{"formula": "orthorhombic B6S", "xc": "r²SCAN+rVV10", "volume [Å³ per atom]": 9.0}